formula; case; method; remark; passivation reaction energy (negative if exothermic) exchanging atoms with double hcp La and hcp Hf (Fermi level at mid-gap of orthorhombic HfO2) [eV]
O vacancy with 2 La in place of 2 Hf beside it near the interface of orthorhombic HfO2(100) on amorphous SiO2; 0.3 Å into the orthorhombic HfO2 from interface 1; HISS; "one site in one model; a hybrid's energy for a metal is a doubtful reference; not checked against measurements"; 1.59